the reaction HCOO* → HCO* + O* on Pt(111) / r²SCAN+rVV10//rev-vdW-DF2 (remark: the same calculation in rev-vdW-DF2 missed its lab check) / energy barrier for the surface reaction from the adsorbed initial state 1.59 eV
hydroxylated monoclinic ZrO2(-111), with 4.5 bridging OH per nm², band of the Hf-O stretch of O bonded to Hf and Zr (one mode per cell) at the reacting site before the step O-HfCl3* + H2O → O-HfCl2(OH)* + HCl (earlier: HfCl4 binds at O-H and loses Cl as HCl), 1.3 nm² cell / r²SCAN+rVV10 / average length of the bonds undergoing the stretching vibration 1.894 Å / Cartesian harmonic force constant k coupling the two atoms along their bond 22.6 eV/Å²
bare MgO (100) substrate, surface Mg atom (bonded to 5 O, and to N of the adsorbate; 0.1 Å above the adsorbate-free surface's top heavy atom; one of 3 alike) beside intact adsorbed Hf(NEtMe)4, coverage 0.71 per nm² / r²SCAN ΔSCF on r²SCAN+rVV10 geometries (remark: its lab check passed, but had no case like this) / Mg 2p3/2 BE shift from the substrate signal 0.46 eV / initial-state contribution to the substrate-referenced magnesium 2p3/2 binding-energy shift 0.44 eV / final-state (screening) contribution to the Mg 2p3/2 binding energy shift from the substrate line 0.02 eV
an N vacancy near the interface of Al2O3 on Al0.25Ga0.75N(0001), 4.0 Å into the Al0.25Ga0.75N from interface 1, the Ga face, (0001), of Al0.25Ga0.75N against Al2O3, total charge +1, reaction: the N vacancy + H2 → 2 H on its cations / DFT-HSE06 (remark: one path at one site in one model; the H2 is bound to the site; the start is hardly a minimum; not checked against measurements) / ETS − EIS 0.00 eV / energy of reaction (final minus initial state) -1.82 eV
rhombohedral IGZO in R3m, zinc-site cobalt, ordered model, neutral, 3 unpaired electrons, 1e20 defects/cm³ / r²SCAN + T-matrix and Boltzmann transport (remark: this method missed its lab check; leaves out scattering by the defect's spin or reorientation; the real, disordered material conducts heat much less well) / average phonon-defect scattering rate at 0.5 THz due to the mass difference only 5.2e-05 ns⁻¹ / average phonon-defect scattering rate at 1 THz due to the mass difference only 0.00092 ns⁻¹ / average phonon-defect scattering rate at 1.5 THz due to the mass difference only 0.0056 ns⁻¹ / average phonon-defect scattering rate at 2 THz due to the mass difference only 0.022 ns⁻¹ / average phonon-defect scattering rate at 3 THz due to the mass difference only 0.29 ns⁻¹ / average phonon-defect scattering rate at 4 THz due to the mass difference only 1.2 ns⁻¹
reactant complex of the gas-phase abstraction Ti(CH3)2Cp2 + NH2 → Ti(CH2)(CH3)Cp2 + NH3, doublet / PBE0-D3(BJ)//ωB97X-D3(BJ) (remark: not checked against measurements) / enthalpy relative to the separated reactants at 298 K -7.8 kJ/mol
ordered Hf0.5Zr0.5O2 in P-1, zirconium-site strontium, an ordered alloy / DFT-HSE06 (remark: the host's gap may be too narrow) / ε(+1/0) − Ev 0.83 eV / Ec − ε(+1/0) 4.61 eV / ε(0/−2) − Ev 1.27 eV / Ec − ε(0/−2) 4.18 eV
the aqueous equilibrium [Ge(OH)4] + C6H6O3 ⇌ [Ge(C6H5O3)(OH)3(H2O)], ligand, in any protonation state: maltolate / DLPNO-CCSD(T)/CBS//B3LYP-D4 plus ωB97M-V/SMD solvation with no outer waters (remark: not checked against measurements, and ωB97M-V/SMD's mean absolute error on binding constants is 9.3 log units) / logarithm of the equilibrium constant (log_10 K) at 25 °C -4.8
tetragonal ordered Mg0.5Zn0.5Se in P-4m2, magnesium-site germanium, an ordered alloy, with the pure elements as reservoirs / r²SCAN+rVV10 with HSE06 band edges (remark: not checked against measurements) / ΔHf (EF = E_VBM + Eg/2) 3.43 eV / favored charge state for the Fermi level at the gap center 1 e
trigonal Pt2Al3 in P-3m1, O at a vacancy of Pt near Pt on Al's site, replacing one 2d Al atom / DFT-PBEsol (remark: not checked against measurements) / formation energy relative to that of interstitial O next to a vacancy of Al, vacancy on the 2d Al site -0.80 eV
4H-carborundum, carbon-site boron complexed with antisite silicon on the carbon sublattice, in its lowest form at each charge / DFT-HSE06 (remark: not checked against measurements) / minimum principal component of the elastic dipole tensor, charge state +1, Fermi level at the valence band maximum (positive for expansion) 3.1 eV / middle of the three eigenvalues of the elastic dipole P, charge state q = +1, Fermi level pinned at the VBM, P > 0 for expansion 33.1 eV / highest principal component of the elastic dipole tensor, P_max (charge state +1, Fermi level at the valence band maximum, positive for expansion of the host) 36.8 eV
tetragonal hafnium(IV) silicate in I4_1/amd, hafnium-site titanium complexed with hydrogen at an interstitial site, in its lowest form at each charge / DFT-r2SCAN (remark: the supercell may bias an open shell's anisotropy; not checked against measurements) / slope of the defect formation energy versus biaxial strain in the (001) plane (tensile positive) for charge state 0 -17 meV/% / strain derivative of the defect formation energy for uniaxial stress along [100] (tensile strain positive), charge state 0, minimum over defect orientations -31 meV/% / highest slope of formation energy vs. tensile strain among defect orientations, uniaxial stress along [100], charge 0 15 meV/%
bare TiN(100), N atom (bonded to 2 C and Zr, and to Ti of the surface; N-C 1.46 to 1.47 Å, N-Zr 2.33 Å, N-surface Ti 2.26 Å; one of 2 alike) of intact adsorbed ZrCp(NMe2)3, coverage 0.86 per nm² / r²SCAN ΔSCF on r²SCAN+rVV10 geometries (remark: not checked against measurements; the hole is probably overscreened in this small cell) / core-level N 1s binding-energy shift (relative to N bonded to 2 C and Zr in gaseous ZrCp(NMe2)3, a mean over 3 such atoms, after adding the adsorbate-free surface's work function) -1.06 eV / final-state (screening) part of the N 1s shift (relative to N bonded to 2 C and Zr in gaseous ZrCp(NMe2)3, a mean over 3 such atoms, after adding the adsorbate-free surface's work function) -1.89 eV
α-aluminium oxide, aluminum-site silicon complexed with aluminum-site silicon, charge +1, spin 1/2, about C1 symmetry, nucleus: O with 1 Si at 1.70 Å and 2 Al at 1.85 to 1.96 Å, 2.45 Å from the atom with the most spin / r²SCAN on HSE06 geometries (remark: this charge is never the stable one; in a test radical the isotropic part was over 25% off the all-electron value) / ¹⁷O isotropic hyperfine coupling constant -119 MHz / A_dip(¹⁷O) (A∥ = A_iso + 2A_dip) -9.87 MHz
amorphous GeS2, one H2O molecule, at one cell's lowest site, centred 2.41 Å from the nearest atom of the undisturbed glass, closest contact H to S 2.14 Å / PBE0-D3(BJ) on r²SCAN+rVV10 geometries (remark: not checked against measurements; a learned potential made the glass; bonds of the glass change) / binding energy of the dissolved species in the host (free gas as zero, negative if bound) -0.62 eV
rearranged form of bare β-Si3N4(0001), one impact of a neutral 50 eV Ar atom, incident along the normal, aimed at a point 0.1 Å from the highest atom, which is N, on a line that passes 0.10 Å from N at the top and 1.47 Å from Si 0.6 Å below the top, slab at 0 K, depths below the host's highest atom, negative above it / r²SCAN molecular dynamics (remark: one trajectory, not a mean) / E_kin of the projectile at 39 fs 5.00 eV / E_kin of the projectile at 92.3 fs 1.08 eV / E_kin of the projectile at 137 fs 2.69 eV / E_kin of the projectile at 185.2 fs 3.68 eV / E_kin of the projectile at 216.2 fs 3.84 eV
amorphous Ta2O5 with 4.7 OH per nm², Hf atom (in C6H17HfN2O; bonded to 2 N and O, and to 2 O of the surface) of the adsorbed product of the step O-Hf(NEtMe)3* + H2O → O-Hf(NEtMe)2(OH)* + HNEtMe (earlier: Hf(NEtMe)4 binds at O-H and loses NEtMe as HNEtMe), coverage 0.79 per nm² / r²SCAN ΔSCF on r²SCAN+rVV10 geometries (remark: its lab check passed, but had no case like this; one small patch, and a learned potential made the glass; the surface is metastable, as it has a lower form; its calibration, in a metal, may not carry over; the product may have lower forms; less sure for a transition metal in a compound) / Hf 4f7/2 core-level binding energy (CLBE, from the surface's pre-adsorption vacuum level, aligned to one measured peak) 20.44 eV
hydrogen-terminated silicon (100)-(2×1) with one hydrogen atom at each end of every dimer, band of the wag of CH2 bonded to C and N (mixed with the umbrella of CH3 bonded to C; 5 modes per cell) at the reacting site after the step Si-H* + Hf(NEt2)4 → Si-Hf(NEt2)3* + HNEt2, 1.2 nm² cell / DFT-PBEsol (remark: the product may have lower forms) / harmonic vibrational frequency (intensity-weighted average) 1313 cm-1
cubic barium metastannate in Pm-3m, (100) cleavage, cubic perovskite structure, cut between atomic planes 2.07 Å apart, with Ba and O outermost on one side and Sn and O on the other / DFT-r2SCAN / rigid decohesion energy at an opening of 1.05 Å 1.564 J/m² / rigid decohesion energy at an opening of 1.4 Å 1.896 J/m² / rigid decohesion energy at an opening of 1.9 Å 2.170 J/m² / rigid decohesion energy at an opening of 2.6 Å 2.345 J/m² / rigid decohesion energy at an opening of 3.6 Å 2.428 J/m²
amorphous oxide of In and Zn in the atomic ratio 2:1, O atom (neighbours In at 2.12 Å (which has 6 O), In at 2.12 Å (3 O), In at 2.13 Å (5 O), In at 2.42 Å (6 O); 2.65 Å from the defect) at an O vacancy holding two H (charge 0; as two H on metals; the missing O was bonded to 4 In; nearest metals In at 1.7 Å, In at 2.4 Å, In at 2.4 Å, In at 2.8 Å and Zn at 3.7 Å) / DFT-r2SCAN (remark: such values missed their lab check; a learned potential made the glass; includes a lasting rearrangement of the glass) / ¹⁷O quadrupole coupling constant (C_Q) 2.97 MHz / EFG asymmetry parameter η 0.52
aminated monoclinic HfO2(001), with 3.8 bridging NH2 and 3.8 bridging OH per nm², gain peak (mostly the symmetric N-H stretch of weakly hydrogen-bonded NH2 bonded to two Hf) in the infrared difference spectrum (after less before, reacting groups only, field normal to the surface, 20 cm-1 line width) of the step N-H* + MoO2Cl2 → N-MoO2Cl* + HCl, 1.1 nm² cell / r²SCAN+rVV10 (remark: such values missed their lab check in r2SCAN+rVV10; the product may have lower forms) / wave number (harmonic) 3449 cm-1
indium monophosphide, indium-site tin complexed with hydrogen at an interstitial site, in its lowest form at each charge / DFT-r2SCAN (remark: the pair may not be bound) / relaxation volume at charge +2, Fermi level at the top of the valence band 17.3 Å3 / relaxation volume in charge state +2 with the Fermi level at the conduction band minimum 44.7 Å3 / min. slope of formation energy vs. (001) biaxial tensile strain across orientational variants of the defect, q = +2, EF = VBM -80 meV/% / upper bound over defect orientations of the formation energy change per unit tensile biaxial strain in the (001) plane, charge +2, Fermi level at VBM -61 meV/% / dE_f/dε for uniaxial stress ∥ [110] (ε > 0 in tension, q = +2, EF = E_VBM, min. over orientations) -54 meV/% / max ∂E_form/∂ε for [110] uniaxial stress, tension positive, maximum taken over orientations, charge state q = +2, εF = VBM -23 meV/%
polar orthorhombic ZrO2 (space group Pca2_1) with 6.25% of the cations replaced by Zn and 6.25% by Mo, stress-free, one quasi-random Zr28Zn2Mo2O64 cell, single domain, axis 1 the long one and 3 along the polarization as counted from fluorite / r²SCAN+rVV10 (remark: not checked against measurements) / elastic tensor component C44 77 GPa / elastic tensor component C55 73 GPa / elastic tensor component C66 101 GPa
bare WO3(001) in the monoclinic phase, reaction AlMe3 → AlMe2* + Me* (dissociative adsorption), 1.08 nm² cell / r²SCAN+rVV10 (remark: not checked against measurements; charge probably enters the slab's conduction band, so it's sensitive to the k-mesh and method) / binding energy before reaction (negative if bound) -1.27 eV / E_rxn at the most stable site found (product vs. separated reactants) -2.11 eV